Formula  Case  Method  Remark  Result
amorphous InGaZnO4 with 6.9 OH per nm²  surface Ga atom (bonded to 5 O; 4.4 Å below the adsorbate-free surface's top heavy atom) beside reacted H2S (split into SH (on Zn) and H (on O)), coverage 0.86 per nm²  PBEsol ΔSCF on r2SCAN+rVV10 geometries  its lab check passed, but had no case like this; one small patch, and a learned potential made the glass; the surface is metastable, as it has a lower form; its calibration, in a metal, may not carry over; other products may be lower  E_B(Ga 2p3/2) (adsorbate-free surface E_vac = 0, calibrated to one experimental line) 1121.63 eV
GaN(0001) slab with three Cl adatoms per four first-layer Ga atoms  -  PBEsol ΔSCF on r2SCAN+rVV10 geometries  its lab check passed, but had no case like this; the slab has an unscreened polarization field; its calibration, in a metal, may not carry over  bulk-like Ga 2p3/2 binding energy at about 6 Å depth (vacuum-level reference, calibrated using one measured line) 1123.24 eV